Calculated properties

[r2SCAN] In5AlAs2P2Sb2 in Pm: ρ = 5.088 g/cm³, average nearest-neighbor distance ⟨dNN⟩ = 2.572 Å, a-axis lattice constant = 7.505 Å, b = 4.332 Å, lattice parameter c = 10.60 Å, lattice parameter β (conventional cell) = 90.00 °